Simulation summary

| formula | symmetry | case | method | remark | defect formation energy [eV] |
|---|---|---|---|---|---|
| RuCu3Al6 | No. 156 | neutral V_Al defect (site 3 of 6), 30-atom cell, from the pure elements | r2SCAN | - | 3.02 |
| Sr4SnO6 | No. 167 | neutral H_i defect, 44-atom cell, from the pure elements | MACE-MPA-0 (machine-learned potential) | - | -0.11 |
| Hf5S6Se2Te2 | No. 8 | neutral Hf_i defect, 30-atom cell, from the pure elements | r2SCAN+rVV10 | doubtful: it includes the strain energy of another functional's geometry | -0.63 |
| Sc4PdGa3 | No. 25 | neutral V_Ga defect (site 3 of 3), 32-atom cell, from the pure elements | GAM | doubtful: it includes the strain energy of another functional's geometry | 2.69 |
| BiFeAl2O6 | No. 146 | neutral V_O defect (3-fold site), 40-atom cell, from the pure elements | optB88-vdW | not the ground state; doubtful: it includes the strain energy of another functional's geometry | 3.51 |
| LaIn2BiSe4 | P2/m | neutral Se vacancy (next to 2 Bi, 3 In and 1 La), 32-atom cell, from the pure elements | PET-OMat-S (machine-learned potential) | - | 2.09 |
| NbPt12Zn3 | P4/mmm | neutral Pt-on-Zn antisite (site 2 of 2), 32-atom cell, from the pure elements | r2SCAN-L | doubtful: it includes the strain energy of another functional's geometry | 1.55 |
| K2YSbS4 | No. 10 | neutral V_S defect (next to 2 Sb and 1 Y), 32-atom cell, from the pure elements | HSE06 | doubtful: it includes the strain energy of another functional's geometry | 2.68 |
| BaSrAgSb | No. 216 | neutral V_Ba defect, 32-atom cell, from the pure elements | r2SCAN+D3(BJ)-ATM | doubtful | 2.91 |
| Ta2InSe2S2 | No. 8 | neutral Se_In defect, 35-atom cell, from the pure elements | r2SCAN+SOC | doubtful: it includes the strain energy of another functional's geometry | 0.56 |
| HfAg3S4 | No. 215 | neutral Ag_Hf defect, 32-atom cell, from the pure elements | HSE06 | doubtful: it includes the strain energy of another functional's geometry | 7.88 |
| Sr2CoCuP2 | No. 187 | neutral V_Sr defect, 24-atom cell, from the pure elements | PBEsol | doubtful | 3.46 |
| RbLaSiC4N8 | No. 82 | neutral V_N defect (3-fold site), 30-atom cell, from the pure elements | HSE06 | - | 3.14 |
| KAg3CdC6N6 | P312 | neutral H interstitial, 34-atom cell, from the pure elements | mBEEF | doubtful: it includes the strain energy of another functional's geometry | 1.60 |
| Hf2ZrTiTe8 | - | neutral Hf vacancy in a sheet, 36-atom cell, from the pure elements | r2SCAN | - | 4.99 |
| HfZrAu2 | No. 99 | neutral V_Au defect (next to 8 Au, 2 Hf and 4 Zr), 32-atom cell, from the pure elements | PBEsol | - | 2.09 |
| Fe3PtPd3Ni5 | Pm | neutral Pt-on-Fe antisite (next to 6 Ni, 4 Pd and 2 Pt), 24-atom cell, from the pure elements | MACE-MPA-0 (machine-learned potential) | - | 0.33 |
| SnGe3Si | No. 8 | neutral V_Ge defect (next to 3 Si and 1 Sn), 30-atom cell, from the pure elements | HSE06 | doubtful: it includes the strain energy of another functional's geometry | 2.02 |
| Pb6SnSSe6 | No. 8 | neutral V_Pb defect (site 4 of 6), 42-atom cell, from the pure elements | LDA | doubtful: it includes the strain energy of another functional's geometry | 2.27 |
| MoPd5 | No. 65 | neutral V_Pd defect (site 2 of 3), 36-atom cell, Mo-rich | r2SCAN | - | 1.54 |
| CuBi3O6 | P2/m | neutral Li interstitial, 40-atom cell, from the pure elements | optB88-vdW | doubtful: it includes the strain energy of another functional's geometry | -1.72 |
| In2Ga6N7Sb | No. 6 | neutral Ga_In defect (2-fold site), 32-atom cell, from the pure elements | PET-MAD-S 1.6 (machine-learned potential) | - | -0.12 |
| Nb2Mo3 | P4/mmm | neutral H interstitial, 40-atom cell, Mo-rich | BEEF-vdW | doubtful: it includes the strain energy of another functional's geometry | 0.22 |
| BaScP | No. 129 | neutral Sc_Ba defect, 24-atom cell, from the pure elements | MACE-MPA-0 (machine-learned potential) | - | 1.20 |